compound, symmetry, system, functional, remark, result
the second intermediate in the aqueous cleavage of the Si-O bond of SiF3-OSi(OH)3 (a cluster model of SiO2) by OH⁻, -, "2 further explicit waters, etchant at 1 mol/L, associative path; at this point: adduct", B3LYP-D4/C-PCM, -, Si-O distance (bond to the leaving group) 1.726 Å
Al1 Ru1, "Pm-3m, cubic", gallium-for-ruthenium substitution, DFT (r2SCAN), not checked against measurements, solution energy (against bulk Ga and bulk Ru) 0.31 eV
8-formula-unit SrTiO3 perovskite supercell with 4 Ca substituted for Sr, -, "one quasi-random cell, (111) film clamped to the lattice of SrRuO3, space group P1, pseudocubic axes a ≤ b ≤ c", PBEsol on r2SCAN+rVV10 geometries, not checked against measurements, mean Born effective charge of Ti along a 6.78 e; mean Born effective charge of Ti along b 6.67 e; mean Born effective charge of Ti along c 5.77 e; mean Born effective charge of O along a -3.10 e; mean Born effective charge of O along b -3.07 e; mean Born effective charge of O along c -2.78 e
Co, "P63/mmc, hexagonal", "surface step with line direction [-12-10] on the (10-10) plane, unreconstructed, one layer high", r2SCAN+rVV10 on rescaled PBEsol geometries, this method missed its lab check, step formation energy per length (extrapolated to an isolated step from terraces 7.9 to 15.8 Å wide) 131.7 meV/Å
Hf2Si2O5N2 glass, -, "reaction Si-N + HBr → Si-Br + H-N of one molecule with one Si-N bond, at one 1.78 Å bond picked for a low transition state, with the attacked Si bonded to 2 O and 2 N, and the leaving N to 1 Si and 3 Hf at angles of 98°, 112° and 136° to the bond", PBE0-D3(BJ) on r2SCAN+rVV10 geometries, a learned potential made the glass, "calculated gap of the cell at Γ (before the molecule comes) 4.96 eV; calculated gap of the cell at Γ (with the molecule beside it, before it reacts) 4.97 eV; calculated gap of the cell at Γ (in the product) 5.14 eV"
N1 Ta2, "P-3m1, trigonal", "unsupported (0001) film with a thickness of 2.45 nm, made, 15 atomic layers, both faces Ta-terminated and cut 1.26 Å above the next N layer, 300 K, current along [11-20], by projection on atomic spheres", DFT (r2SCAN), -, "share of the ballistic conductance (layer 7 from the top, Ta) 9.3 %; share of the ballistic conductance (layer 8 from the top, N) 1.3 %"
"surface reaction COOH_ads → CO2_ads + H_ads on Ti5Si3(0001), Si/Ti termination", -, -, rev-vdW-DF2, this method missed its lab check; the program warned about an electronic state, activation barrier from the adsorbed reactant 0.79 eV
bare rutile GeO2(110), -, "etch step CH2F2(g) → CH2F (on 1 O) + F (on 1 Ge) (CH2F2 breaking its C-F bond), 1.07 nm² cell", transition-state theory on HSE06-D3(BJ)//r2SCAN+rVV10, not checked against measurements; sensitive to the slab's thickness, "log10 of the rate of crossing the barrier in s⁻¹ (from the gas at 1 Torr, per free site, 25 °C) -12.6; log10 of the rate of crossing the barrier in s⁻¹ (from the gas at 1 Torr, per free site, 250 °C) -6.8; log10 of the rate of crossing the barrier in s⁻¹ (from the gas at 1 Torr, per free site, 600 °C) -3.5; log10 of the rate constant of crossing the barrier in s⁻¹ (from the adsorbed state, 25 °C) -10.7; log10 of the rate constant of crossing the barrier in s⁻¹ (from the adsorbed state, 250 °C) -0.8; log10 of the rate constant of crossing the barrier in s⁻¹ (from the adsorbed state, 600 °C) 4.5"